First-principles data

The point defect Zn$_{Co}$ in Heusler MnCo$_2$Si (1 in 16) was studied in DFT-PBEsol, where its substitutional energy equals 1.6 eV.

monoclinic Cu$_4$TlIn$_3$Te$_8$ [C2] was studied in DFT-PBEsol, where its density equals 6.335 g/cm^3, its mean nearest-neighbour (NN) spacing equals 2.620 angstrom, its unit cell dimension a equals 8.767 angstrom, its b lattice parameter equals 12.44 angstrom, its c equals 8.771 angstrom and its β angle of the conventional unit cell equals 90.01 deg.

Within DD-r2SCANH, the point defect As$_{S}$ in tetragonal BaAgSF [P4/nmm] (1 in 8) (remark: doubtful) is found to have a total spin moment m$_s$ of the cell of 1 μ_B.

Within optB86b-vdW, the monoclinic Cd$_2$P$_3$I (010) surface [C2/c] (4.6 Å film) is found to have an IP of 4.5 eV.

Within DFT-r2SCAN, the orthorhombic chromium diarsenide (110) surface [Cmc2$_1$] (8.8 Å film) is found to have a maximum local spin moment of 3.185 μ_B.

trigonal YGaN$_2$ [P3m1] was studied in vdW-DF (remark: doubtful: it includes the strain energy of another functional's geometry), where its ΔE$_f$ equals -1.0 eV per atom.

The neutral point defect C$_{i}$ in monoclinic MgCu$_9$In$_2$ [C2/m] (36-atom cell, from the pure elements) was studied in vdW-DF2 (remark: doubtful: it includes the strain energy of another functional's geometry), where its defect formation energy equals 3.0 eV.

The (111) surface of Mg6Bi2N [Fm-3m] (15.6 Å film) was studied in mTASK, where its DOS within ~0.2 eV of E$_F$ equals 0.165 states/eV per atom.

Within DFT-HSE06, the point defect Fe$_{Ti}$ (site 2 of 2) in triclinic Zr$_4$Ti$_3$N$_7$ [P$\bar{1}$] (1 in 6) is found to have a substitutional energy of 3.0 eV.

Within DFT-r2SCAN, a neutral Sc-on-Zr antisite (site 2 of 4) in ScHfZr6 [Amm2] (32-atom cell) is found to have a DOS within ~0.4 eV of E$_F$ of 0.871 states/eV per atom.

Within HSE12s, the tetragonal Nb$_2$Si (101) surface [I4/mcm] (3.9 Å film) is found to have a work function Φ of 4.0 eV.

The neutral point defect V$_{P}$ (site 1 of 3) in hexagonal Hf$_2$Co$_{12}$P$_7$ [P$\bar{6}$] (42-atom cell) was studied in DFT-r2SCAN, where its average outward displacement of the defect's nearest neighbors equals -0.092 angstrom and its maximum host-atom displacement equals 0.099 angstrom.

Within DFT-r2SCAN, a neutral O vacancy (3-fold site) in Sr2CdTeO6 [C2/m] (30-atom cell, from the pure elements) is found to have a defect formation energy of 3.5 eV.

A neutral Ta-on-Rh antisite (next to 12 Rh) in TaRh7 [Fm-3m] (32-atom cell) was studied in DFT-r2SCAN, where its average outward displacement of the defect's nearest neighbors equals 0.012 angstrom and its maximum host-atom displacement equals 0.012 angstrom.

Within DFT-PBEsol, rhombohedral MgPb$_3$S$_2$Se$_2$ [R$\bar{3}$m] is found to have a ΔE$_f$ of -0.7 eV per atom.

Within r2SCAN+D3(BJ)-ATM, the orthorhombic BaInSb (001) surface [Pnma] (9.9 Å film) (remark: doubtful) is found to have a work function Φ of 3.6 eV.

A (100) film of TiPt$_3$ (about 8 Å thick, with Ir for the outermost Pt) was studied in DFT-HSE06, where its theoretical E$_{gap}$ equals 0.0 eV.

The point defect Al$_{In}$ in tetragonal Mg$_2$NbRh$_4$In [P4/mmm] (1 in 4) was studied in SG4, where its substitutional energy equals -0.9 eV.

Within DFT-r2SCAN, the tetragonal NiAu$_4$Ag (110) surface [P4/mmm] (8.1 Å film) is found to have a γ$_{surf}$ of 1.2 J/m2.

Within HSE12s, rhombohedral CaSc$_4$NiO$_8$ [R3m] is found to have a theoretical largest gap near E$_F$ of 5.576 eV, a theoretical energy separation between the highest filled and lowest empty states of 5.576 eV and a maximum local spin moment of 1.773 μ_B.

The neutral point defect H$_{i}$ in tetragonal ZrIn$_3$ [I4/mmm] (36-atom cell) was studied in DFT-PBEsol, where its DOS within ~0.4 eV of E$_F$ equals 0.347 states/eV per atom.

Within DFT-r2SCAN, the neutral point defect V$_{Si}$ (site 6 of 8) in monoclinic HfZrTi$_2$Si$_8$ [Pm] (24-atom cell) is found to have an average outward displacement of the defect's nearest neighbors of -0.046 angstrom and a maximum host-atom displacement of 0.273 angstrom.

The point defect Pb$_{In}$ in tetragonal indium orthophosphate [I4$_1$/amd] (1 in 8) was studied in DFT-PBEsol, where its total spin moment m$_s$ of the cell equals 0.939 μ_B and its maximum local spin moment equals 0.252 μ_B.

the monoclinic Ca$_2$PtAu (010) surface [P2$_1$/m] (4.4 Å film) was studied in DFT-HSE06, where its DOS within ~0.2 eV of E$_F$ equals 0.415 states/eV per atom.

cubic Ti$_7$Al [Fm$\bar{3}$m] was studied in optPBE-vdW, where its DOS within ~0.4 eV of E$_F$ equals 1.525 states/eV per atom.

Within mTASK, the point defect Sc$_{Mo}$ (10-fold site) in orthorhombic WMoS$_2$Te$_2$ [Pmm2] (1 in 4) is found to have a theoretical largest gap near E$_F$ of 0.280 eV and a theoretical energy separation between the highest filled and lowest empty states of 0.000 eV.

Within PET-MAD-S 1.6+D3(BJ) (machine-learned potential), monoclinic SrBiBS$_4$ [C2/m] is found to have a lowest zone-center optical phonon frequency (negative if imaginary) of -31.53 1/cm.

Within DFT-PBEsol, Br substituting for Cl (site 3 of 3) in Pb2PdCl6 [P21/c] (4.17% Br) (remark: doubtful: it relaxed to a cell whose proportions differ from the given one's by over 8%) is found to have a theoretical largest gap near E$_F$ of 1.474 eV and a theoretical energy separation between the highest filled and lowest empty states of 1.474 eV.

The neutral point defect V$_{Ge}$ in orthorhombic YMnGe [Pnma] (24-atom cell, from the pure elements) was studied in r2SCAN+rVV10 (remark: doubtful: it includes the strain energy of another functional's geometry), where its defect formation energy equals 3.6 eV.

rhombohedral Nb$_3$Mo$_3$PbSi [R3] was studied in DFT-PBEsol, where its DOS within ~0.4 eV of E$_F$ equals 0.483 states/eV per atom.

Within SevenNet-l3i5 (machine-learned potential), trigonal Hf$_6$CN [P312] is found to have a Hill shear modulus of 42.74 GPa, an aggregate Young's modulus Y (VRH) of 114.1 GPa, an enthalpy of mixing ΔH$_{mix}$ from the P6322 end members Hf$_3$N and Hf$_3$C of 13.13 meV atom⁻¹, a Voigt-Reuss-Hill Poisson ratio ν$_{VRH}$ of 0.334, a polycrystalline longitudinal sound velocity of 3.641 km s⁻¹ and a v$_t$ (polycrystal) of 1.816 km s⁻¹.

Within DFT-r2SCAN, the neutral point defect V$_{Ag}$ in tetragonal AgCu$_2$Cl$_4$ [P$\bar{4}$2m] (28-atom cell) is found to have a DOS within ~0.4 eV of E$_F$ of 0.705 states/eV per atom, a near-E$_F$ spin polarization of -63.24 %, a total spin moment m$_s$ of the cell of 4.999 μ_B and a maximum local spin moment of 0.407 μ_B.